## an O vacancy in amorphous InGaZnO4 of low density (4.75 g/cm³), 168-atom sample no. 1
HISS + transition-state theory with r²SCAN prefactors results
remark: a learned potential made the glass; not checked against measurements
defect diffusivity at 100 °C in charge state +2, as log10(D in cm²/s): -23.8
defect diffusivity at 200 °C in charge state +2, as log10(D in cm²/s): -19.2
defect diffusivity at 300 °C in charge state +2, as log10(D in cm²/s): -16.2
defect diffusivity at 400 °C in charge state +2, as log10(D in cm²/s): -14.0

## H-capped silicon (100)-(2×1) surface, one H on each atom of the dimers, reaction Mo(MeCp)(CO)2(NO) → Mo(CO)2(NO)* + MeCp* (opening one of the surface's Si-Si bonds; Mo(MeCp)(CO)2(NO) = dicarbonyl(methylcyclopentadienyl)(nitrosyl)molybdenum), A = 1.18 nm² per cell
r²SCAN+rVV10 results
interatomic distance across the newly formed Mo–Si bond in the relaxed product: 2.53 Å
interatomic distance across the newly formed C–Si bond in the relaxed product: 1.92 Å